NiAl (C2/m); r²SCAN; interband ε_2 at 0.5 eV 28; interband ε_2 at 0.75 eV 25; interband ε_2 at 1 eV 36; interband ε_2 at 1.25 eV 24; interband ε_2 at 1.5 eV 16; interband ε_2 at 2 eV 11
Pt₄Ir (I4/m, no. 87); r²SCAN; interband ε_2 at 3 eV 12; interband ε_2 at 5 eV 4.4
BiAlMg₁₄ (Amm2, no. 38); r²SCAN; interband ε_2 at 3 eV 4.1; interband ε_2 at 5 eV 0.91
Au₅AgSr₆ (Cmmm, no. 65); r²SCAN; interband ε_2 at 0.5 eV 8.2; interband ε_2 at 0.75 eV 4.7; interband ε_2 at 1 eV 4.3; interband ε_2 at 1.25 eV 4.7; interband ε_2 at 1.5 eV 4.5; interband ε_2 at 2 eV 4.9
Pt₃Pd₂Ti₃ (Immm, no. 71); r²SCAN; interband ε_2 at 0.5 eV 31; interband ε_2 at 0.75 eV 25; interband ε_2 at 1 eV 26; interband ε_2 at 1.25 eV 24; interband ε_2 at 1.5 eV 26; interband ε_2 at 2 eV 22
MgFe6Sn6 (P6/mmm); r²SCAN; interband ε_2 at 3 eV 20; interband ε_2 at 5 eV 10
In₄Mg₂Ca (I4/mmm, no. 139); r²SCAN; interband ε_2 at 3 eV 11; interband ε_2 at 5 eV 2.6
ZnPt₅Sc₄ (P4/mmm, no. 123); r²SCAN; interband ε_2 at 3 eV 5.6; interband ε_2 at 5 eV 16
Rh₃OsPa₄ (Pmm2, no. 25); r²SCAN; interband ε_2 at 0.5 eV 61; interband ε_2 at 0.75 eV 43; interband ε_2 at 1 eV 33; interband ε_2 at 1.25 eV 27; interband ε_2 at 1.5 eV 26; interband ε_2 at 2 eV 24
NiZrHfAs (P2₁/m, no. 11); r²SCAN; interband ε_2 at 3 eV 13; interband ε_2 at 5 eV 12
Ag5Ga7 (C2/m); r²SCAN; interband ε_2 at 0.5 eV 179; interband ε_2 at 0.75 eV 107; interband ε_2 at 1 eV 63; interband ε_2 at 1.25 eV 43; interband ε_2 at 1.5 eV 30; interband ε_2 at 2 eV 23
Rh₅TiZr₂ (Pbam, no. 55); r²SCAN; interband ε_2 at 0.5 eV 53; interband ε_2 at 0.75 eV 56; interband ε_2 at 1 eV 41; interband ε_2 at 1.25 eV 34; interband ε_2 at 1.5 eV 28; interband ε_2 at 2 eV 24
AlAg₆ (R3̄, no. 148); r²SCAN; interband ε_2 at 0.5 eV 56; interband ε_2 at 0.75 eV 46; interband ε_2 at 1 eV 19; interband ε_2 at 1.25 eV 9.5; interband ε_2 at 1.5 eV 5.7; interband ε_2 at 2 eV 2.7
ZnPt₄SrSb (R3̄, no. 148); r²SCAN; interband ε_2 at 3 eV 13; interband ε_2 at 5 eV 6.3
AgCu₃Sc₄ (Pmmm, no. 47); r²SCAN; interband ε_2 at 3 eV 8.2; interband ε_2 at 5 eV 8.2
Ni3Cu (Pmmm); r²SCAN; interband ε_2 at 0.5 eV 93; interband ε_2 at 0.75 eV 55; interband ε_2 at 1 eV 36; interband ε_2 at 1.25 eV 30; interband ε_2 at 1.5 eV 26; interband ε_2 at 2 eV 16